Fr2AsBr5 (space group I4mm) / r2SCAN+rVV10 / VB1–VB2 splitting 0.63 eV